Calculations on the reaction N-Ta(NtBu)(NEt2)2* + N2H4 → N-Ta(NtBu)(NEt2)(NHNH2)* + HNEt2 (co-reactant's ligand exchange; following N-H* + Ta(NtBu)(NEt2)3 → N-Ta(NtBu)(NEt2)2* + HNEt2; the grafted Ta is bonded to one NH of the surface) on β-Si3N4(0001) with 6.0 NH2 and 6.0 NH per nm² (1.50 nm² cell) with RPBE//r²SCAN+rVV10 (remark: r2SCAN+rVV10 missed its lab check on barriers; a higher saddle may lie on the way; includes a rearrangement after desorption) yield an overall ΔE‡ including the desorption step (greatest rise from any state to any that follows it) of 1.50 eV. Calculations on the etch step (*O)Si(OH)3 + H2O(g) + H2O(g) → *OH + H2O(g) + Si(OH)4(g) (H2O breaking the last Si-O back bond, with a second H2O as the proton's relay; once the site has reacted with 2 H2O) on amorphous Si2N2O with 1.7 NH2, 3.4 OH and 3.4 NH per nm² (at the Si that starts bonded to O at 1.62, O at 1.62, O at 1.63 and O at 1.63 Å, whose 1.62 Å bond breaks, 1.18 nm² cell) with rev-vdW-DF2//r²SCAN+rVV10 (remark: not checked against measurements; one patch of a glass that a learned potential made; one site of one small amorphous model; the surface is metastable, as it has a lower form) yield a co-adsorption energy of the two reactant molecules (negative if bound) of -1.15 eV. Calculations on interstitially incorporated Ga in amorphous Ta50N32O18 (geometry-optimized from the largest cavities, site average) with DFT-r2SCAN (remark: a learned potential made the glass) yield a net atomic charge of Ga from Bader analysis, saddle point of the easiest hop of 0.88 e, a VB(Ga) at the TS of the lowest-Ea hop of 13.7 Å³, an on-site magnetic moment of gallium at the saddle point of the lowest-activation-energy hop of 0 μB and a shortest interatomic distance to Ga at the saddle point of the minimum-barrier jump of 1.99 Å. Calculations on a surface O atom (bonded to H and 3 Hf; 1.1 Å below the adsorbate-free surface's top heavy atom) beside reacted PCl3 (split into Cl2P (on Hf and O) and Cl (on Hf)) on hydroxylated monoclinic HfO2(-111), with 2.3 terminal OH and 2.3 bridging OH per nm² (coverage 0.76 per nm²) with r²SCAN ΔSCF on r²SCAN+rVV10 geometries (remark: its lab check passed, but had no case like this; other products may be lower) yield an EB(O 1s) (adsorbate-free surface E_vac = 0, calibrated to one experimental line) of 537.44 eV, a ΔBE(O 1s) vs. the substrate peak of 2.24 eV, an initial-state contribution to the substrate-referenced oxygen 1s binding-energy shift of 1.26 eV and a final-state term of ΔEB(O 1s) relative to the substrate peak of 0.98 eV. With DFT-r2SCAN, we obtain for an O atom (neighbours Ga at 1.88 Å (which has 4 O), In at 2.06 Å (4 O), In at 2.08 Å (5 O); 2.71 Å from the defect) at an O vacancy holding one H (charge +1; as H on metal; the missing O was bonded to 4 In; nearest metals In at 2.2 Å, In at 2.2 Å, In at 2.5 Å, In at 2.6 Å and Ga at 3.6 Å) in a-InGaO (In:Ga = 2:1) (remark: such values missed their lab check; a learned potential made the glass) a nuclear quadrupole coupling constant C_Q of ¹⁷O of 6.04 MHz and a η (EFG) of 0.40. With transition-state theory with Eckart tunneling on r²SCAN-D4//ωB97X-D3(BJ), we obtain for the gas-phase protolysis Ir(MeCp)(chd) + HBr → Ir(chd)Br + MeCpH (MeCpH: 1-methylcyclopentadiene, chd: 1,3-cyclohexadiene) (remark: the same calculation in ωB97M-V missed its lab check on rates) a log10(k∞/cm³ molecule⁻¹ s⁻¹) at 100 °C of -24.3, a log10(k∞/cm³ molecule⁻¹ s⁻¹) at 200 °C of -22.1, a log10(k∞/cm³ molecule⁻¹ s⁻¹) at 300 °C of -20.6 and a log10(k∞/cm³ molecule⁻¹ s⁻¹) at 400 °C of -19.6. With PBEsol on HSE06 geometries, we obtain for Mg on Si's site next to Mg on Si's site in 4H-SiC [P63mc] (4H polytype, charge -1, spin 3/2, on the hexagonal site of Si and the quasi-cubic site of Si, about C1 symmetry, nucleus: Mg with 4 C at 2.05 to 2.17 Å, part of the defect, 2.07 Å from the atom with the most spin) an integrated spin magnetization in the atom's Voronoi volume of 0.080 electrons. With DFT-r2SCAN, we obtain for a Zn atom (bonded to 4 O; to 5 O without the defect; 3.40 Å from the defect) at an O vacancy (charge 0; the missing O was bonded to 3 In; nearest metals In at 2.0 Å, In at 2.3 Å, In at 2.6 Å, Zn at 3.2 Å and Zn at 3.3 Å) in a-InZnO (In:Zn = 1:1) (remark: such values missed their lab check; a learned potential made the glass; it may ionize in a larger cell) a ⁶⁷Zn C_Q of 42.1 MHz and a η (EFG) of 0.53. Calculations on gaseous NbF5(OMe2) (name: (dimethyl ether)pentafluoroniobium) with binary-encounter-Bethe (BEB) theory on Hartree-Fock orbitals with an ωB97M-V threshold (remark: not checked against measurements) yield an electron collisional ionisation rate coefficient in a Maxwellian plasma with kT_e = 2 eV of 4.4e-17 m³/s, an electron collisional ionisation rate coefficient in a Maxwellian plasma with kT_e = 3 eV of 6.3e-16 m³/s, an electron collisional ionisation rate coefficient in a Maxwellian plasma with kT_e = 5 eV of 7e-15 m³/s and an electron collisional ionisation rate coefficient in a Maxwellian plasma with kT_e = 10 eV of 5.7e-14 m³/s. Calculations on interstitial Pd in HZO [Cmmm, No. 65] with DD-RSH-CAM yield a r_min(Pd–O), charge state q = +4 of 1.94 Å, a r_min(Pd–O), charge state q = +3 of 1.94 Å, a r_min(Pd–O), charge state q = +2 of 1.95 Å, a r_min(Pd–O), charge state q = +1 of 2.05 Å, a r_min(Pd–O), charge state q = 0 of 2.19 Å and a r_min(Pd–O), charge state q = -2 of 2.22 Å. Calculations on an O atom (neighbours Ga at 1.86 Å (which has 4 O), Ga at 1.87 Å (5 O), In at 2.05 Å (5 O); 3.35 Å from the defect) at an O vacancy (charge 0; the missing O was bonded to 1 In and 2 Ga; nearest metals Ga at 1.3 Å, Ga at 1.4 Å, In at 2.6 Å, Ga at 3.3 Å and In at 3.7 Å) in a-InGaO (In:Ga = 1:5) (convolved with a 1 eV broadening function, energies calibrated on the observed peak of ZnO) with LAK with a full core hole on r²SCAN geometries (remark: not checked against measurements; a learned potential made the glass) yield an oxygen K-edge photoabsorption cross section at peak 1 of 3 of 0.87 Mb, an O K-edge absorption cross section at the 2nd of 3 peaks of 0.93 Mb and an absolute height of the 3rd of 3 oxygen K-edge absorption peaks of 0.87 Mb. Calculations on the aqueous cleavage of the Mo-O bond of MoO2(OH)-OMoO2OH (a cluster model of MoO3) by water (1 further explicit water, in pure water, hydrolysis) with B3LYP-D4/C-PCM (remark: this method missed its lab check; the metal has fewer neighbors than in many solids, so may react far more easily than its film; the metal may hold too few waters; ωB97M-V's barriers on metals are below measured ones; forms with a further bridge, which can be much lower, were left out) yield a Gibbs energy change at 25 °C on going from the structure at the foot of the ωB97M-V barrier to the one at its top of 20.8 kJ mol⁻¹. With DFT-r2SCAN, we obtain for an O atom (bonded to 1 In, 1 Ga and 1 Zn; 2.80 Å from the defect) at an O vacancy (charge +2; the missing O was bonded to 2 In and 2 Zn; nearest metals In at 2.3 Å, In at 2.6 Å, Zn at 2.7 Å, Zn at 3.0 Å and Zn at 3.1 Å) in non-crystalline In–Ga–Zn oxide with [In]:[Ga]:[Zn] = 2:1:3 (remark: not checked against measurements; a learned potential made the glass; without the cell's charged background, about 0.2 eV higher per unit of positive charge; with the core hole its sign may differ) an initial-state O 1s core-level shift (CLS) from the mean O binding energy in the defect-free film of 0.04 eV and an O 1s binding energy shift in the initial-state approximation, relative to the same atom without the defect of 0.37 eV. With DFT-r2SCAN, we obtain for a free-standing 2.35 nm thick (112) film of Al3Hf [I4/mmm] (D022 structure, 10 atomic layers) a relaxed interlayer spacing d_1,2 (layers numbered from the top) of 2.327 Å, a relaxed interlayer spacing d_2,3 (layers numbered from the top) of 2.353 Å and a relaxed interlayer spacing d_3,4 (layers numbered from the top) of 2.349 Å. Calculations on an Al-decorated O vacancy (2 Al for 2 adjacent Hf) near the interface of m-HfO2(001) on a-SiO2 (0.2 Å from interface 1, on the monoclinic HfO2 side) with DFT-r2SCAN (remark: one site in one model; one charge is only metastable; involves a charge at which the stack's own anions bond to each other; its depth differs with its charge; the same calculation in HSE06 missed its lab check) yield a +2/+1 transition energy with respect to the valence-band top of monoclinic HfO2 of -0.22 eV. With rev-vdW-DF2 with HSE06 band edges, we obtain for interstitial Mo in cubic cadmium telluride (chemical potentials referenced to the elemental phases) (remark: a lower state may be missing; not checked against measurements) a defect formation energy at mid-gap of 3.95 eV and a stable charge state q at midgap EF of 2 e. With r²SCAN on HSE06 geometries, we obtain for B on the N site neighboring an Al atom occupying a B lattice site in h-boron nitride [P63/mmc, No. 194] (at the measured lattice, charge +1, spin 1/2, about Cs symmetry, nucleus: N with 3 B at 1.45 to 1.47 Å, 2.41 Å from the atom with the most spin, mean of 2 alike) a quadrupolar coupling constant CQ for nitrogen-14 of -0.36 MHz and an integrated spin magnetization in the atom's Voronoi volume of 0.031 electrons. Calculations on a Si dangling bond (backed by two Si and one Ge, a model of the Pb1 centre) near the interface of SiO2 on Si0.75Ge0.25(001) strained to Si (1.0 Å into the Si0.75Ge0.25 from interface 1, total charge 0, reaction: Si-H + NH3 → Si-NH2 + H2) with r²SCAN + transition-state theory with a kT/h prefactor (remark: one path at one site in one model; the bonds that change differ from those named; an end point may not be fully relaxed; not checked against measurements) yield a log10 of the ZPE-corrected forward rate constant in s⁻¹ at 125 °C of -10.6, a log10 of the ZPE-corrected forward rate constant in s⁻¹ at 400 °C of -0.7, a zero-point-corrected log10 of the reverse reaction rate in s⁻¹ at 125 °C of -10.5 and a zero-point-corrected log10 of the reverse reaction rate in s⁻¹ at 400 °C of -0.7. Calculations on the 12 Zn atoms in a-GaZnO (Ga:Zn = 5:1) (defect-free, melt-quenched sample 8) with DFT-r2SCAN (remark: such values missed their lab check; a learned potential made the glass) yield a mean absolute C_Q(⁶⁷Zn) (all sites) of 18.0 MHz, an average magnitude of C_Q(⁶⁷Zn) for the 9 Zn atoms bonded to 4 O of 19.4 MHz and an average magnitude of C_Q(⁶⁷Zn) for the 3 Zn atoms bonded to 5 O of 13.8 MHz. With DFT-PBEsol, we obtain for the band of the O-H stretch of weakly hydrogen-bonded OH bonded to Al (one mode per cell) at the reacting site after the step O-H* + HfCl4 → O-HfCl3* + HCl on amorphous Al2O3 surface with 7.2 OH groups per nm² (supercell cross-section 1.1 nm²) (remark: one small patch, and a learned potential made the glass; other bonds also changed, which the equation doesn't show; the product may have lower forms) a mean bond distance of the stretching bonds of 0.974 Å. With HSE06 (partly with r²SCAN force constants) + T-matrix and Boltzmann transport, we obtain for a P atom occupying a Se lattice site in cubic zinc selenide (charge state -1, free-carrier scattering neglected, defect concentration 1 × 10²⁰ cm⁻³) (remark: the same calculation in r2SCAN missed its lab check on dopants that give free carriers; the defect's scattering is probably a little low) a lattice thermal conductivity at 300 K with a boundary scattering length of 20 nm of 3.81 W m-1 K-1, a lattice thermal conductivity at 300 K with a boundary scattering length of 100 nm of 7.41 W m-1 K-1 and a lattice thermal conductivity at 300 K with a boundary scattering length of 1000 nm of 12.2 W m-1 K-1. Calculations on a Zn atom (bonded to 5 O; 3.90 Å from the defect) at interstitial H (charge -1; as H on metal; nearest metals Zn at 1.7 Å, Zn at 1.8 Å, Ga at 3.0 Å, Ga at 3.1 Å and Ga at 3.1 Å) in a-GaZnO (Ga:Zn = 1:1) with HSE06 on r²SCAN geometries (remark: such values missed their lab check; a learned potential made the glass; usually not the lowest form at this charge; the sign means little, as η is near 1) yield a ⁶⁷Zn C_Q of -19.8 MHz. With DD-PBE0 on HSE06 geometries, we obtain for Au on Si's site next to S on Si's site in diamond cubic Si [Fd-3m] (charge 0, spin 1/2, about Cs symmetry, nucleus: Si with 4 Si at 2.36 to 2.37 Å, 3.8 Å from the atom with the most spin, mean of 2 alike) (remark: the isotropic part lacks core polarization) a Si-29 contact hyperfine constant of -24.4 MHz and a silicon-29 dipolar hyperfine coupling constant (A∥ − A_iso)/2 of -3.80 MHz. With binary-encounter-Bethe (BEB) theory on G0W0 levels//ωB97X-D3(BJ), we obtain for gaseous InMeCl (name: chloro(methyl)indium) (remark: not checked against measurements) a total electron ionization cross section at 70 eV of 11.5 Å², a total electron ionization cross section at 100 eV of 11.1 Å², a total electron ionization cross section at 200 eV of 8.77 Å², a total electron ionization cross section at 500 eV of 5.22 Å² and a total electron ionization cross section at 1000 eV of 3.20 Å². Calculations on an In atom (bonded to 6 O; 3.82 Å from the defect) at interstitial H (charge +1; as a hydroxyl; nearest metals Ga at 2.7 Å, Ga at 2.7 Å, In at 2.8 Å, In at 2.8 Å and In at 3.0 Å) in non-crystalline In–Ga–Zn oxide with [In]:[Ga]:[Zn] = 4:1:1 with DFT-r2SCAN (remark: such values missed their lab check, which had only other elements; a learned potential made the glass) yield a ¹¹⁵In quadrupole coupling C_Q (eQV_zz/h) of -139 MHz and a η (EFG) of 0.74. With r²SCAN+rVV10//rev-vdW-DF2, we obtain for the surface dissociation step SiClI2* + * → SiClI* + I* on Si/Ti-terminated Ti5Si3(0001) (remark: the same calculation in rev-vdW-DF2 missed its lab check; run without spin, with rev-vdW-DF2's change with spin added; the program warned about an electronic state) a transition-state energy relative to the adsorbed reactant of 0.71 eV. Calculations on an extra Ta atom in amorphous Al2O3 (charge +1, Fermi level at mid-gap, mean over cells' lowest sites) with r²SCAN+rVV10 on r²SCAN geometries (remark: not checked against measurements; a learned potential made the glass) yield a solution energy referenced to bulk Ta of 2.82 eV and a solution energy referenced to the isolated Ta atom of -5.48 eV. Calculations on SiF3N(CH3)2 adsorbed on silicon-terminated ZrSi2(021) (lattice axes c < a < b) with detailed balance with unit sticking on rev-vdW-DF2 (remark: this method missed its lab check on binding energies) yield a log10 k_des(200 °C) in s⁻¹ of 12.0, a log10 k_des(300 °C) in s⁻¹ of 12.7 and a log10 k_des(400 °C) in s⁻¹ of 13.2. Calculations on a Ga atom (bonded to 5 O; to 4 O without the defect; 3.76 Å from the defect) at an O vacancy holding two H (charge 0; as two H on metals; the missing O was bonded to 2 Ga and 1 Zn; nearest metals Ga at 1.8 Å, Ga at 2.4 Å, Zn at 2.6 Å, Ga at 3.0 Å and Ga at 3.6 Å) in non-crystalline In–Ga–Zn oxide with [In]:[Ga]:[Zn] = 1:4:1 with HSE06 on r²SCAN geometries (remark: such values missed their lab check; a learned potential made the glass; includes a lasting rearrangement of the glass) yield a C_Q(⁷¹Ga) of -8.5 MHz. Calculations on an interstitial O2 molecule in a-InGaZnO of composition In:Ga:Zn = 1:3:6 (sites beside voids, averaged) with DFT-r2SCAN (remark: a learned potential made the glass; not checked against measurements; only 4 of 8 sites gave a value; it may sooner change its charge at most sites; a lower hop is often missed; one hop doesn't show how mobile it is; the sites that gave a value needn't be typical) yield a lowest Em (single O2 hop, q = 0) of 1.75 eV. With rev-vdW-DF2, we obtain for the cleavage of CH3OH* into CH3O* and H* on the (0001) face of ruthenium predosed with 1.9 chd per square nanometre (1.59 nm² cell, chd: 1,3-cyclohexadiene) a breaking O-H bond distance at the TS of 1.41 Å, an absolute value of the transition-state imaginary frequency, frozen slab of 1163 cm^-1, a net QTAIM charge on the adsorbate in the transition state of -0.41 e and a ZPVE correction to the forward barrier height of -0.22 eV. Calculations on CH2OH adsorbed on Ir(111) precovered with 1.9 (Cp) per nm² (1.61 nm² cell) with r²SCAN+rVV10//rev-vdW-DF2 (remark: the same calculation in rev-vdW-DF2 missed its lab check on clean surfaces; the layer has a lower arrangement that the search missed) yield a formation energy taking CH4(g), H2O(g) and H2(g) as reference states of 0.87 eV.